DFT results

YCp3 adsorbed on α-cristobalite SiO2(101) with 4.9 single silanols per nm², coverage 0.61 per nm², intact
functional: HSE06-D3//r²SCAN+rVV10
remark: the same calculation in r2SCAN+rVV10 missed its lab check
Ead (negative values indicate attraction to the surface): -1.50 eV